DFT results

C18H18N2O8 [P-1] | r2SCAN+rVV10 | energy of formation -0.42 eV/atom
TlPt4Ca [F-43m] | DFT (r2SCAN) | energy of formation -0.66 eV/atom
Ba4PtSn [C2/c] | DFT (r2SCAN) | energy of formation -0.64 eV/atom
Rb5Fr3H8 [R-3m] | r2SCAN+rVV10 | energy of formation -0.25 eV/atom
NbAlSr2O6 [Fm-3m] | DFT (r2SCAN) | energy of formation -3.29 eV/atom
CuNi4 [I4/m] | DFT (r2SCAN) | energy of formation 0.04 eV/atom
Hf2ZrRu3 [P4/mmm] | DFT (r2SCAN) | energy of formation -0.81 eV/atom
RhTcTiGe [F-43m] | DFT (r2SCAN) | energy of formation -0.73 eV/atom